Calculated properties

We ran GGA-PBE on ScAuGe (11-20) (No. 186) (4.4-Å-thick slab) and found that its surface energy is 1.1 J/m2.

We ran LDA on a neutral vacant O site (site 5 of 6) in ordered Hf0.25Zr0.75O2 (No. 25) (pure-element reservoirs, 24-atom supercell) (remark: doubtful: it includes the strain energy of another functional's geometry) and found that its defect formation energy is 6.8 eV.

As measured, InN (P63mc) has a formation enthalpy of -4.8 kcal/mol (298 K). We ran PBE+D3(BJ) on InN (remark: doubtful: it includes the strain energy of another functional's geometry) and found that its energy of formation is 0.0 eV/atom.

When B1 LiH (110) (5.6-Å-thick slab) is calculated with PBE+D3, the theoretical smallest direct gap is 3.354 eV.

When Ti3Se4 (No. 176) is calculated with GGA-PBE, the density of states within about 0.4 eV of the Fermi level is 0.632 states/eV per atom.

We ran GGA-PBE on W2Ni3Si (No. 194) and found that its lattice constant a is 4.751 Å and its lattice constant c is 7.545 Å.

We ran r2SCAN+rVV10 on a sheet of MoSSe (P-3m1) (1 layer) (remark: doubtful) and found that its ionization energy is 5.5 eV.

We ran GGA-PBEsol on Ga5P2AsSb2 (No. 160) and found that its lattice constant a is 4.070 Å and its lattice constant c is 49.94 Å.